ωB97M-V//r2SCAN+rVV10 run on a-SiO2 with an OH site density of 4.1 sites/nm², reaction O-H* + Hf(OiPr)4 → O-Hf(OiPr)3* + iPrOH (Hf(OiPr)4 = tetraisopropoxohafnium) at a full inhibitor layer of bis(dimethylamino)dimethylsilane (bound by SiMe2(NMe2)2 + H* → SiC4H12N* + C2H7N; 2.1 per nm²), less one molecule per cell,, A = 1.45 nm² per cell (remark: not checked against measurements; an unconfirmed saddle; one patch of a glass that a learned potential made; the reference layer relaxed to a lower form; the slab has a lower form) finished: transition-state energy (relative to the separated reactants) = -1.14 eV, shift of the transition-state energy by the inhibitor (inhibited less uninhibited surface, each at its best site) = 0.12 eV